Simulation summary

According to LC-ωPBE-D3(BJ)/SMD//B3LYP-D4, the aqueous cleavage of the Zn-O bond of Zn(OH)(H2O)2-OZn(OH)(H2O)2 (a cluster model of an oxide of In, Ga, Zn or Sn, such as IGZO or ITO) by water (helped by NH3) (3 further explicit waters, etchant at 1 mol/L, hydrolysis) (remark: this method missed its lab check; the change with temperature is unreliable; the metal has fewer neighbors than in many solids, so may react far more easily than its film; the metal may hold too few waters; ωB97M-V's barriers on metals are below measured ones; forms with a further bridge, which can be much lower, were left out) has a log10 of the per-bond transition state theory rate in s⁻¹ at 80 °C in 1 M etchant of 2.5.